First-principles data

## boron subarsenide (B6As)
r²SCAN+rVV10 results
magnetization M: 0.0 μB/atom

## Tb3GaS2 (space group C2/m)
hybrid DFT (HSE06) results
remark: 4f moments left out
magnetization M: 0.0 μB/atom